Simulation summary

| Crystal | Space group | Theory | Result |
|---|---|---|---|
| LiSc₂NbO₆ | No. 31 | r²SCAN | ρ_calc 4.09 g/cc; energy above the convex hull of competing phases 12 meV/atom; cohesive energy (E_coh) 6.63 eV per atom |
| Heusler MgNi₂In | - | r²SCAN | ρ_calc 7.44 g/cc; energy above the convex hull of competing phases 13 meV/atom; cohesive energy (E_coh) 3.54 eV per atom; electronic density of states at the Fermi level N(EF) 0.57 per eV per atom |